First-principles data

Crystal  System  Method  Remark  Result
amorphous InGaZnO4 of low density (4.75 g/cm³)  O atom (bonded to 2 In and 1 Ga at 1.84 to 2.30 Å), defect-free, quenched sample 1  HSE06 on r²SCAN geometries  such values missed their lab check; a learned potential made the glass; the sign means little, as η is near 1  ¹⁷O NMR quadrupolar coupling parameter C_Q 4.35 MHz
a-In–Ga–Zn–O with cation ratio In:Ga:Zn = 10:1:1  O atom (bonded to 4 In; 2.75 Å from the defect) at interstitial H (charge -1; as a hydroxyl; nearest metals Ga at 2.4 Å, In at 2.8 Å, In at 3.0 Å, In at 3.1 Å and In at 3.1 Å)  HSE06 on r²SCAN geometries  such values missed their lab check; a learned potential made the glass; metals trap two of the electrons, and in HSE06 such forms are almost never as stable as charge +1; includes a lasting rearrangement of the glass; the sign means little, as η is near 1  ¹⁷O NMR quadrupolar coupling parameter C_Q -2.18 MHz
amorphous In-Ga-Zn oxide (In:Ga:Zn = 4:2:3)  O atom (bonded to 1 In, 2 Ga and 1 Zn at 1.89 to 2.37 Å), defect-free, quenched sample 6  r²SCAN  such values missed their lab check; a learned potential made the glass  ¹⁷O NMR quadrupolar coupling parameter C_Q -3.33 MHz; electric field gradient asymmetry parameter 0.62
a-In–Ga–Zn–O with cation ratio In:Ga:Zn = 1:3:2  O atom (bonded to 3 In and 1 Ga; 3.92 Å from the defect) at an O vacancy (charge 0; the missing O was bonded to 1 In and 3 Ga; nearest metals Ga at 1.4 Å, Ga at 1.5 Å, Ga at 2.4 Å, In at 2.4 Å and Ga at 3.2 Å)  r²SCAN  such values missed their lab check; a learned potential made the glass  ¹⁷O NMR quadrupolar coupling parameter C_Q 2.83 MHz; electric field gradient asymmetry parameter 0.79
a-In–Ga–Zn–O with cation ratio In:Ga:Zn = 2:2:1  O atom (bonded to 2 In and 1 Ga at 1.85 to 2.24 Å), defect-free, quenched sample 1  r²SCAN with semicore states  such values missed their lab check; a learned potential made the glass  ¹⁷O NMR quadrupolar coupling parameter C_Q 4.91 MHz
a-In–Ga–Zn–O with cation ratio In:Ga:Zn = 3:1:1  O atom (bonded to 2 In and 1 Ga; 2.14 Å from the defect) at interstitial H (charge -1; as a hydroxyl; nearest metals Ga at 2.3 Å, In at 2.5 Å, In at 2.5 Å, In at 2.8 Å and Ga at 2.9 Å)  HSE06 on r²SCAN geometries  such values missed their lab check; a learned potential made the glass; it may ionize in a larger cell; metals trap two of the electrons, and in HSE06 such forms are almost never as stable as charge +1; includes a lasting rearrangement of the glass  ¹⁷O NMR quadrupolar coupling parameter C_Q 5.22 MHz
amorphous In-Ga-Zn oxide (In:Ga:Zn = 1:4:1)  O atom (bonded to 2 In and 1 Zn; to 2 In, 1 Ga and 1 Zn without the defect; 3.93 Å from the defect) at an O vacancy holding one H (charge -1; as H on metal; the missing O was bonded to 3 Ga; nearest metals Ga at 1.8 Å, Ga at 2.0 Å, Ga at 2.3 Å, In at 2.8 Å and Ga at 2.9 Å)  LAK on r²SCAN geometries  such values missed their lab check; a learned potential made the glass; metals trap two of the electrons, and in HSE06 such forms are almost never as stable as charge +1; includes a lasting rearrangement of the glass  ¹⁷O NMR quadrupolar coupling parameter C_Q 4.65 MHz
a-In–Ga–Zn–O with cation ratio In:Ga:Zn = 2:1:3  O atom (bonded to 1 In, 1 Ga and 1 Zn at 1.92 to 2.10 Å), defect-free, quenched sample 1  r²SCAN with semicore states  such values missed their lab check; a learned potential made the glass  ¹⁷O NMR quadrupolar coupling parameter C_Q -3.41 MHz
a-In–Ga–Zn–O with cation ratio In:Ga:Zn = 3:2:1  O atom (bonded to 1 In and 2 Ga; 3.12 Å from the defect) at interstitial H (charge -1; as a hydroxyl; nearest metals Zn at 2.3 Å, In at 2.5 Å, Ga at 2.6 Å, In at 2.8 Å and In at 3.4 Å)  HSE06 on r²SCAN geometries  such values missed their lab check; a learned potential made the glass; it may ionize in a larger cell; metals trap two of the electrons, and in HSE06 such forms are almost never as stable as charge +1  ¹⁷O NMR quadrupolar coupling parameter C_Q 5.90 MHz
a-GaZnO (Ga:Zn = 1:5)  O atom (bonded to 4 Zn at 1.95 to 2.00 Å), defect-free, quenched sample 2  r²SCAN with semicore states  such values missed their lab check; a learned potential made the glass; the sign means little, as η is near 1  ¹⁷O NMR quadrupolar coupling parameter C_Q -1.78 MHz
a-InZnO (In:Zn = 1:3)  O atom (bonded to 1 In and 3 Zn; 3.23 Å from the defect) at an O vacancy (charge 0; the missing O was bonded to 1 In and 3 Zn; nearest metals Zn at 1.7 Å, In at 1.9 Å, Zn at 2.1 Å, Zn at 2.4 Å and Zn at 3.2 Å)  LAK on r²SCAN geometries  such values missed their lab check; a learned potential made the glass; it may ionize in a larger cell; the sign means little, as η is near 1  ¹⁷O NMR quadrupolar coupling parameter C_Q 1.62 MHz
a-In–Ga–Zn–O with cation ratio In:Ga:Zn = 1:1:4  O atom (neighbours Zn at 1.99 Å (which has 4 O), Zn at 2.00 Å (4 O), Zn at 2.02 Å (3 O), Zn at 2.03 Å (3 O); 1.81 Å from the defect) at an O vacancy holding two H (charge 0; as two H on metals; the missing O was bonded to 4 Zn; nearest metals Zn at 1.9 Å, Zn at 2.0 Å, Zn at 2.1 Å, Zn at 2.1 Å and Zn at 3.7 Å)  r²SCAN  such values missed their lab check; a learned potential made the glass; includes a lasting rearrangement of the glass  ¹⁷O NMR quadrupolar coupling parameter C_Q -2.32 MHz; electric field gradient asymmetry parameter 0.08